Q: What does r²SCAN on r²SCAN+rVV10 geometries give for a surface Co atom (bonded to 9 Co, and to B of the adsorbate; level with the adsorbate-free surface's top heavy atom; one of 3 alike) beside reacted BCl3 (split into BCl (on Co) and 2 × Cl (on Co)) on clean Co(0001) (coverage 1.19 × 10¹⁴ cm⁻²) (remark: other products may be lower)?
A: The ground-state Bader charge of Co is 0.01 e, the QTAIM charge of Co in the presence of the core hole, including the hole's charge is -0.10 e, the ground-state local spin moment of Co is 1.67 Bohr magnetons and the μ_spin(Co) with the core hole is 0.34 Bohr magnetons.

Q: What does r²SCAN-D4//ωB97X-D3(BJ) give for the gas-phase dissociative electron attachment e⁻ + Zr(OMe)3(SMe) → Zr(OMe)2(SMe)⁻ + OCH3 (remark: not checked against measurements)?
A: The thermochemical threshold at 0 K is 4.42 eV.